* Ag<sub>5</sub>Te<sub>3</sub> (space group I4/mcm): HSE06 calculated band gap with spin-orbit coupling 0.00 eV
* Tl<sub>4</sub>SrBr<sub>6</sub> (space group R-3c): r2SCAN+rVV10 energy of formation -1.31 eV/atom